formula, symmetry, system, functional, result
LiSeAsS, No. 8, -, TASK, calculated band gap 0.60 eV
Sn4PtS10 (tin platinum sulfide), No. 164, "V_S× (site 4 of 5), 45-atom cell, from the pure elements", MACE-MPA-0+D3(BJ) (machine-learned potential), defect formation energy 1.88 eV